A F–Cl defect pair (F_i–Cl_C) in 4H-silicon carbide (4H polytype, charge -1, spin 1/2, on the hexagonal site of C, about C1 symmetry, nucleus: Si with 4 C at 1.85 to 1.88 Å, 2.65 Å from the atom with the most spin) was studied in DD-PBE0 on HSE06 geometries (remark: the isotropic part lacks core polarization), where its Si-29 contact hyperfine constant equals -42.9 MHz and its axial component b of the ²⁹Si hyperfine tensor (A∥ = a + 2b) equals -1.27 MHz.

A vacancy–Te defect pair (VSi–TeSi) in silicon (charge 0, spin 1, about C3v symmetry, nucleus: Si with 4 Si at 2.36 to 2.37 Å, 3.97 Å from the atom with the most spin, mean of 6 alike) was studied in r²SCAN on HSE06 geometries (remark: the ground state is unsure; the isotropic part lacks core polarization), where its Si-29 contact hyperfine constant equals -12.6 MHz and its axial component b of the ²⁹Si hyperfine tensor (A∥ = a + 2b) equals -2.11 MHz.